Computed values

According to r2SCAN, orthorhombic W3Mo2Cr [No. 65] has a log-log slope of magnetic moment versus volume of 20.8 and a bulk modulus B of 291 GPa.
At the r2SCAN level, orthorhombic Al5As2PSe3 [No. 25] shows a mean Bader charge on aluminum atoms of 2.16 e, a mean Bader charge on arsenic atoms of -2.09 e, a mean Bader charge on phosphorus atoms of -2.19 e and a mean Bader charge on selenium atoms of -1.48 e.
According to r2SCAN, Cu2Zn3 [Fdd2] has a nearest-neighbour Cu–Zn distance of 2.50 Å.
At the r2SCAN level, monoclinic RbLuP2O7 [No. 14] shows a B/G ratio of 1.41, a longitudinal elastic wave velocity (vl) of 4.28 km/s, a transverse acoustic velocity of 2.59 km/s, a mean sound velocity vm of 2.86 km/s, a characteristic Debye temperature Θ of 340 K and a minimum lattice contribution to the thermal conductivity of 0.84 W/(m K).
At the r2SCAN level, Hf5Sn3 [P63/mcm] shows an absorption cross section per unit volume of a small sphere in water from 400 to 700 nm of 14 μm²/μm³ and an absorption cross section per unit volume of a small sphere in water from 700 to 1350 nm of 4.9 μm²/μm³.
According to r2SCAN, Ce2Rh2Ga [C2/c] has a total magnetic moment per atom of 0.3 μB per atom.
According to r²SCAN+rVV10 shifted to the HSE06 gap, monoclinic C6H6Li2O6 [No. 12] has a refractive index along the b axis at 589 nm of 2.05, a n at 589 nm along the indicatrix axis 28° from the crystallographic c axis of 2.10 and an index of refraction at 54° to the a-axis for a wavelength of 589 nm of 2.26.
According to r2SCAN, triclinic La2Si3 [No. 2] has a plasma frequency of 1.84 eV, a root-mean-square Fermi velocity of 2.64 ×10⁵ m/s, a bulk resistivity × electron mean free path of 41.2 ×10⁻¹⁶ Ω m², a lowest free-carrier plasma energy of 1.52 eV, a ħω_p (max) of 2.09 eV and a resistivity–mean free path product along the best axis of 32.7 ×10⁻¹⁶ Ω m².